Computed values

r2SCAN+rVV10 run on hydroxylated α-Al2O3 (0001) with a bridging OH density of 15.3 nm⁻², reaction O-H* + (O)2InMe* → (O)3In* + CH4 (later ligand exchange; following O-H* + InMe3 → O-InMe2* + CH4 and then O-H* + O-InMe2* → (O)2InMe* + CH4; the grafted In is bonded to two O and one OH of the surface), 1.37 nm² cell finished: saddle-point distance R(H···C) of the bond formed in the reaction = 1.34 Å, saddle-point distance R(O···H) of the bond broken in the reaction = 1.34 Å, saddle-point distance R(In···C) of the bond broken in the reaction = 2.40 Å, lower limit on ν_i of the TS imaginary mode = 1317 cm-1